Calculated properties

Q: What does r2SCAN+SOC give for a neutral W vacancy (6-fold site) in Ta2WAlC2 (P3m1) (48-atom cell, from the pure elements) (remark: doubtful: it includes the strain energy of another functional's geometry)?
A: The energy of formation is -0.52 eV.

Task: estimate the SevenNet-0 (machine-learned potential) result for tetragonal LaAgGa2Al (100) (I-4m2, tetragonal) (8.5 Å slab).
Answer: specific surface energy 0.88 J/m2

Task: estimate the DFT-r2SCAN result for a neutral Zn vacancy defect (v_Zn) (site 2 of 5) in monoclinic Cd5Zn5S8Se2 (Cm, monoclinic) (cell size N_atoms = 40) (remark: doubtful: the moment doesn't fit the electron count, so bands are partly filled on this k-mesh).
Answer: total spin moment ms of the cell 0.988 μ_B and maximum local spin moment 0.269 μ_B

Task: estimate the DFT-PBEsol result for a Se-on-Sb substitution (Se_Sb) (site 3 of 3) in monoclinic Ga6AlAs4Sb3 (Cm, monoclinic) (site fraction 1/9) (remark: doubtful).
Answer: substitutional energy -0.33 eV

Q: What does mTASK give for the (001) surface of rock-salt KBr (Fm-3m) (13.1 Å film) (remark: doubtful)?
A: The optical absorption of the free-standing film at λ = 589 nm is 0.000 % and the optical absorption of the free-standing film at λ = 193 nm is 0.004 %.

Q: What does DFT-HSE06 give for trigonal RbCoBiCl6 (P312, trigonal)?
A: The a-axis length is 6.792 Å, the c lattice constant is 7.311 Å, the ρ is 3.218 g/cm³, the mean nearest-neighbour (NN) spacing is 2.600 Å and the shortest interatomic distance d_min is 2.478 Å.

Q: What does DFT-r2SCAN give for InGa2AlAs4 (Pmm2)?
A: The theoretical width of the largest electronic gap close to EF is 0.950 eV and the theoretical energy of the lowest unoccupied state relative to the highest occupied state is 0.950 eV.

Task: estimate the BEEF-vdW result for Sr substituting for La in LaNbSi3 (P63/mmc) (1 in 6).
Answer: electronic density of states near the Fermi level (within about 0.4 eV) 0.431 states/eV per atom

Q: What does DFT-PBEsol give for monoclinic Pt2AgB (P21/m, monoclinic) (remark: doubtful: it relaxed to a cell whose proportions differ from the given one's by over 8%)?
A: The electronic density of states near the Fermi level (within about 0.2 eV) is 0.247 states/eV per atom, the Voigt–Reuss–Hill shear modulus is 58.55 GPa, the Young's modulus (Voigt–Reuss–Hill average) is 160.2 GPa, the Poisson's ratio from the Hill-averaged bulk and shear moduli is 0.368, the speed of sound (longitudinal, polycrystalline) is 4.240 km s⁻¹ and the aggregate shear-wave velocity VS is 1.936 km s⁻¹.

Q: What does DFT-r2SCAN give for a Fe-on-Cu substitution (Fe_Cu) in cubic CaCu3Ir4O12 (Im-3, cubic) (site fraction 1/6)?
A: The spin polarization near the Fermi level is 39.05 %, the total spin moment ms of the cell is 1.033 μ_B and the maximum local spin moment is 2.636 μ_B.

Q: What does DFT-r2SCAN give for orthorhombic CoPt5Ni6 (001) (Immm, orthorhombic) (11.2 Å slab)?
A: The specific surface energy is 2.16 J/m2.

Q: What does DFT-r2SCAN give for C substituting for Ge (site 2 of 6) in Sn3Ge6Si (Cm) (1 in 18)?
A: The substitutional energy is 2.45 eV.

Q: What does DFT-PBEsol give for a Na-on-Sr substitution (Na_Sr) in rhombohedral Sr2Ir3Rh (R-3m, rhombohedral) (site fraction 1/8)?
A: The a-axis length is 5.333 Å, the c lattice constant is 13.40 Å, the mean dopant–neighbour distance over the 16 closest atoms is 3.112 Å and the relative change in volume per atom is -1.095 %.

Q: What does MS-PBEl give for Zn substituting for Ge in CoNi5Ge2 (Pbam) (1 in 8)?
A: The electronic density of states near the Fermi level (within about 0.4 eV) is 0.513 states/eV per atom, the spin polarization near the Fermi level is -27.12 %, the total spin moment ms of the cell is 7.819 μ_B and the maximum local spin moment is 1.189 μ_B.

Task: estimate the DFT-r2SCAN result for an Ag-on-Cd substitution (Ag_Cd) in trigonal CdAl2SnO6 (P-3m1, trigonal) (site fraction 1/4) (remark: doubtful: the moment doesn't fit the electron count, so bands are partly filled on this k-mesh).
Answer: total spin moment ms of the cell 1.125 μ_B and maximum local spin moment 0.562 μ_B

Task: estimate the PET-OMat-S (machine-learned potential) result for rhombohedral Pt7Ag6 (R-3m, rhombohedral) (remark: without LO-TO splitting).
Answer: maximum zone-center phonon frequency (no LO-TO splitting) 228 1/cm

Q: What does DFT-PBEsol give for rhombohedral Ti2V2CN3 (R-3m, rhombohedral)?
A: The electronic density of states near the Fermi level (within about 0.4 eV) is 0.559 states/eV per atom.

Task: estimate the DFT-r2SCAN result for a neutral As vacancy defect (v_As) (site 3 of 6) in monoclinic In6GaNAs6 (Cm, monoclinic) (pure-element reservoirs, 42-atom supercell) (remark: doubtful).
Answer: energy of formation 2.45 eV

Task: estimate the DFT-HSE06 result for monoclinic Sr4ZnCdO6 (C2/m, monoclinic).
Answer: theoretical band gap Eg 2.08 eV

Q: What does DFT-HSE06 give for GaGe2Bi (I-42d)?
A: The electronic density of states near the Fermi level (within about 0.4 eV) is 0.066 states/eV per atom.

Task: estimate the DFT-PBEsol result for neutral C at an interstitial site (C_i) in tetragonal Ca2Pt4NiGe3 (P-4m2, tetragonal) (cell size N_atoms = 30).
Answer: electronic density of states near the Fermi level (within about 0.4 eV) 0.541 states/eV per atom

Q: What does DFT (LDA) give for a neutral native O interstitial (O_i) in tetragonal Zr6Pb2O (P4/mnc, tetragonal) (pure-element reservoirs, 36-atom supercell) (remark: doubtful: it includes the strain energy of another functional's geometry)?
A: The energy of formation is -3.99 eV.

Task: estimate the r2SCAN+D3(BJ)-ATM result for the (010) surface of Nb11Mo (Cmmm) (6.9 Å film).
Answer: specific surface energy 2.54 J/m2

Q: What does rVV10 give for a Sc-on-Ta substitution (Sc_Ta) (site 2 of 2) in trigonal Ta2NbWS8 (P3m1, trigonal) (site fraction 1/6)?
A: The substitutional energy is -0.44 eV.